Within r2SCAN, RbLaTiO4 in Pnma is found to have a calculated density of 4.98 g cm⁻³ and an E_coh of 6.16 eV atom⁻¹.

Rb₂CaHf₁₁N₁₆ in P2/m was studied in r2SCAN, where its calculated density equals 9.52 g cm⁻³, its energy relative to the most stable decomposition products equals 96 meV atom⁻¹ and its E_coh equals 6.66 eV atom⁻¹.

Within r2SCAN, ScCo₂B₂C in I4/mmm is found to have a calculated density of 5.46 g cm⁻³, an energy relative to the most stable decomposition products of 52 meV atom⁻¹, an E_coh of 6.00 eV atom⁻¹ and a N(E_F) of 0.34 per eV per atom.

WOs2 in C2/m was studied in r2SCAN, where its calculated density equals 21.35 g cm⁻³, its E_coh equals 8.06 eV atom⁻¹ and its N(E_F) equals 0.797 per eV per atom.

Within r²SCAN+rVV10, K2Ag2Ca3Br10 in C2/m is found to have a calculated density of 3.90 g cm⁻³ and an E_coh of 3.53 eV atom⁻¹.

BaLaGa in Pmmn was studied in r²SCAN+rVV10, where its calculated density equals 4.84 g cm⁻³, its energy relative to the most stable decomposition products equals 29 meV atom⁻¹, its E_coh equals 3.59 eV atom⁻¹ and its N(E_F) equals 0.85 per eV per atom.

Cd(NH₃)₂Br₂ in Cmcm was studied in r²SCAN+rVV10, where its calculated density equals 3.49 g cm⁻³, its energy relative to the most stable decomposition products equals -66 meV atom⁻¹ and its E_coh equals 3.17 eV atom⁻¹.

Dy₃Ni₆Ga₂ in Im-3m was studied in r2SCAN, where its calculated density equals 9.50 g cm⁻³, its energy relative to the most stable decomposition products equals -17 meV atom⁻¹ and its N(E_F) equals 0.65 per eV per atom.

Within r²SCAN+rVV10, AuS (gold monosulfide) in C2/m is found to have a calculated density of 8.82 g cm⁻³, an energy relative to the most stable decomposition products of -64 meV atom⁻¹ and an E_coh of 3.53 eV atom⁻¹.

Within r2SCAN, CaZn25S26 in R3 is found to have a calculated density of 4.02 g cm⁻³ and an E_coh of 3.24 eV atom⁻¹.

Within r2SCAN, Ti5Ga2C4 in R-3m is found to have a calculated density of 5.24 g cm⁻³, an energy relative to the most stable decomposition products of 19 meV atom⁻¹, an E_coh of 6.26 eV atom⁻¹ and a N(E_F) of 0.30 per eV per atom.

B₄CO₄ in I-4 was studied in r2SCAN, where its calculated density equals 3.30 g cm⁻³, its energy relative to the most stable decomposition products equals 77 meV atom⁻¹ and its E_coh equals 6.70 eV atom⁻¹.

Within r2SCAN, K₄CO₄ in C2/c is found to have a calculated density of 2.76 g cm⁻³, an energy relative to the most stable decomposition products of 142 meV atom⁻¹ and an E_coh of 4.01 eV atom⁻¹.

Within r2SCAN, bismuthinite (bismuth(III) sulfide) is found to have a calculated density of 6.55 g cm⁻³, an energy relative to the most stable decomposition products of -83 meV atom⁻¹ and an E_coh of 3.11 eV atom⁻¹. Experimentally, it has a density of 6.8 g/cm³ (bismuthinite) and a cohesive energy of 2.89 eV per atom (heats of formation).

Within r2SCAN, ScRh₆P₄ in P-6 is found to have a calculated density of 8.48 g cm⁻³, an energy relative to the most stable decomposition products of 46 meV atom⁻¹, an E_coh of 5.52 eV atom⁻¹ and a N(E_F) of 0.39 per eV per atom.

Within r2SCAN, ordered Ni₂Ge₀.₅Si₀.₅ in P-62m is found to have a calculated density of 8.16 g cm⁻³, an energy relative to the most stable decomposition products of 2 meV atom⁻¹, an E_coh of 4.93 eV atom⁻¹ and a N(E_F) of 0.24 per eV per atom.

CdCl2-type cadmium bromide was studied in r²SCAN+rVV10, where its calculated density equals 5.24 g cm⁻³, its energy relative to the most stable decomposition products equals -110 meV atom⁻¹ and its E_coh equals 2.48 eV atom⁻¹. Experimentally, it has a density of 5.192 g/cm³ (298 K) and a cohesive energy of 155 kcal/mol, or 2.24 eV per atom (total bonding energy per mole of formula units).

Within PBEsol, ThTe₂ (thorium ditelluride) in P-3m1 is found to have a calculated density of 6.96 g cm⁻³.

Within r2SCAN, Na₂MgSb₄O₁₂ in R-3 is found to have a calculated density of 5.32 g cm⁻³, an energy relative to the most stable decomposition products of 34 meV atom⁻¹ and an E_coh of 4.37 eV atom⁻¹.

Th4Co4Ge12H in Cm (no spin) was studied in r2SCAN, where its calculated density equals 9.20 g cm⁻³, its E_coh equals 4.80 eV atom⁻¹ and its N(E_F) equals 0.243 per eV per atom.

Within r2SCAN, KBa₂NbO₅ in I4/mcm is found to have a calculated density of 4.82 g cm⁻³, an energy relative to the most stable decomposition products of 94 meV atom⁻¹ and an E_coh of 5.62 eV atom⁻¹.

Within r²SCAN+rVV10, Zr(HPO₃)₂ (zirconium phosphite) in P-3m1 is found to have a calculated density of 3.08 g cm⁻³, an energy relative to the most stable decomposition products of -19 meV atom⁻¹ and an E_coh of 5.50 eV atom⁻¹.

Within r²SCAN+rVV10, BaInGeH in R-3m is found to have a calculated density of 5.33 g cm⁻³, an energy relative to the most stable decomposition products of 89 meV atom⁻¹, an E_coh of 3.32 eV atom⁻¹ and a N(E_F) of 0.05 per eV per atom.

anti-K2NiF4-type Ba₄Bi₂O was studied in PBE, where its calculated density equals 6.14 g cm⁻³, its energy relative to the most stable decomposition products equals 7 meV atom⁻¹ and its E_coh equals 3.71 eV atom⁻¹.

RuSb in Pnma was studied in r2SCAN, where its calculated density equals 10.00 g cm⁻³, its energy relative to the most stable decomposition products equals 65 meV atom⁻¹, its E_coh equals 4.57 eV atom⁻¹ and its N(E_F) equals 0.94 per eV per atom.

CaMo2Si2C in P4/mmm was studied in PBE, where its calculated density equals 5.19 g cm⁻³, its energy relative to the most stable decomposition products equals 69 meV atom⁻¹, its E_coh equals 5.55 eV atom⁻¹ and its N(E_F) equals 0.48 per eV per atom.

Within r²SCAN+rVV10, RbAcRh₄As₄ in P4/mmm is found to have a calculated density of 8.07 g cm⁻³, an energy relative to the most stable decomposition products of 51 meV atom⁻¹, an E_coh of 4.83 eV atom⁻¹ and a N(E_F) of 0.50 per eV per atom.

Within r²SCAN+rVV10, ZnAlAsSe in R3m is found to have a calculated density of 4.53 g cm⁻³, an energy relative to the most stable decomposition products of 1 meV atom⁻¹ and an E_coh of 3.51 eV atom⁻¹.

LaCuGe in P-6m2 was studied in r2SCAN, where its calculated density equals 6.91 g cm⁻³, its energy relative to the most stable decomposition products equals 23 meV atom⁻¹, its E_coh equals 4.62 eV atom⁻¹ and its N(E_F) equals 0.45 per eV per atom.

TlZrTeSe in P3m1 was studied in r²SCAN+rVV10, where its calculated density equals 7.01 g cm⁻³, its E_coh equals 4.32 eV atom⁻¹ and its N(E_F) equals 0.591 per eV per atom.

Within r2SCAN, Ti₅Al₂C₄ in R-3m is found to have a calculated density of 4.13 g cm⁻³, an energy relative to the most stable decomposition products of 60 meV atom⁻¹, an E_coh of 6.35 eV atom⁻¹ and a N(E_F) of 0.31 per eV per atom.

Within r2SCAN, TlY₂CuSe₄ in R3m is found to have a calculated density of 6.06 g cm⁻³, an energy relative to the most stable decomposition products of 23 meV atom⁻¹ and an E_coh of 4.55 eV atom⁻¹.